| compound | symmetry | functional | remark | Ba2SrO3–Ba2CaO3 mixing energy (Immm endmembers as reference) [meV atom⁻¹] |
|---|---|---|---|---|
| Ba4CaO6Sr | C2/m, #12 | MACE-MPA-0 (machine-learned potential) | doubtful: the cell and its end members may not have kept one structure | 2.036 |